Relaxed structures from a DFT study of the reaction H(g) + H* → H2(g) (abstraction by a radical) at a surface N atom on H-covered InN(000-1)

They can include metastable forms and reference structures, such as a clean host or a free molecule. Learned potentials proposed many of the starting structures, and made any amorphous part.

A slab (H28In48N51, net moment 1 μB), relaxed in r2SCAN+rVV10 with the first 45 atoms held:
127
Lattice="12.2549 0 0 -6.1275 10.6131 0 0 0 27.5" pbc="T T F"
H 3.659 0.852 6
H 9.687 2.743 6
H -1.092 3.481 6
H -2.468 4.389 6
H 3.56 6.281 6
H 5.036 7.019 6
H 3.659 7.927 6
H -2.567 9.818 6
H -1.092 10.556 6
N 4.085 0 6.337
N -2.042 3.538 6.337
N 4.085 7.075 6.337
H 10.213 0 6.707
H 1.021 1.769 6.707
H 7.149 1.769 6.707
H 4.085 3.538 6.707
H 1.021 5.307 6.707
H 7.149 5.307 6.707
H -2.043 7.075 6.707
H -5.106 8.844 6.707
H 1.021 8.844 6.707
In 4.085 0 8.457
In 10.213 0 8.457
In 1.021 1.769 8.457
In 7.149 1.769 8.457
In -2.042 3.538 8.457
In 4.085 3.538 8.457
In 1.021 5.307 8.457
In 7.149 5.307 8.457
In -2.043 7.075 8.457
In 4.085 7.075 8.457
In -5.106 8.844 8.457
In 1.021 8.844 8.457
N 2.042 0 9.145
N 8.17 0 9.145
N -1.021 1.769 9.145
N 5.106 1.769 9.145
N 2.042 3.538 9.145
N 8.17 3.538 9.145
N -1.021 5.307 9.145
N 5.106 5.307 9.145
N -4.085 7.075 9.145
N 2.042 7.075 9.145
N -1.021 8.844 9.145
N 5.106 8.844 9.145
In 2.048 0.004 11.309
In 8.17 0 11.288
In -1.02 1.776 11.309
In 5.1 1.766 11.309
In 2.043 3.538 11.291
In 8.178 3.538 11.304
In -1.02 5.3 11.309
In 5.1 5.31 11.309
In -4.085 7.076 11.288
In 2.048 7.072 11.309
In 5.102 8.838 11.304
In -1.025 8.851 11.304
N 4.085 0 12.02
N 10.214 0 11.995
N 1.023 1.772 12.014
N 7.148 1.77 11.995
N -2.043 3.538 12.02
N 4.081 3.538 12.014
N 1.023 5.304 12.014
N 7.148 5.306 11.995
N -2.041 7.075 11.995
N 4.085 7.076 12.02
N -5.107 8.846 11.995
N 1.021 8.843 11.995
In 10.224 0 14.146
In 7.144 1.779 14.146
In 7.144 5.297 14.146
In -2.031 7.076 14.146
In 1.015 8.835 14.146
In -5.112 8.854 14.146
In 1.022 1.771 14.172
In 4.083 3.538 14.172
In 10.209 3.538 14.18
In 1.022 5.305 14.172
In 4.087 7.078 14.18
In -2.041 10.61 14.18
N 8.17 0 14.856
N 5.113 1.774 14.864
N 11.235 1.761 14.864
N 2.042 3.538 14.932
N 8.158 3.538 14.87
N -1.02 5.315 14.864
N 5.113 5.301 14.864
N -4.085 7.075 14.856
N 2.035 7.078 14.864
N -1.015 8.834 14.87
N 5.112 8.855 14.87
N -4.093 10.61 14.864
In 8.17 0 16.985
In 5.074 1.689 17.026
In 11.181 1.838 17.026
In 8.243 3.538 17.036
In -1.074 5.238 17.026
In 5.074 5.386 17.026
In -4.085 7.075 16.985
In 2.128 7.087 17.026
In 5.07 8.782 17.036
In -1.057 8.907 17.036
In -4 10.601 17.026
In 2.042 3.538 17.086
N 10.213 0 17.663
N 0.997 1.727 17.652
N 7.149 1.77 17.663
N 4.133 3.538 17.652
N 10.208 3.538 17.738
N 0.997 5.348 17.652
N 7.149 5.305 17.663
N -2.042 7.076 17.663
N 4.088 7.08 17.737
N -5.107 8.845 17.663
N 1.02 8.844 17.663
N -2.04 10.609 17.737
H 10.194 0.004 18.684
H 0.994 1.721 18.674
H 7.155 1.751 18.684
H 4.14 3.538 18.674
H 7.155 5.324 18.684
H 0.994 5.354 18.674
H -2.061 7.072 18.684
H -5.094 8.83 18.684
H 1.033 8.859 18.684
H 2.043 3.537 19.308
